Computed values

HfRhGe (#189), +1% equibiaxial strain in (0001) by DFT (PBEsol) → atomic volume 16.2 A^3/atom
ordered W0.5Mo0.5Se2 (#187) by SevenNet-l3i5 (machine-learned potential) (remark: doubtful: it includes the strain energy of another functional's geometry) → E_form -0.62 eV/atom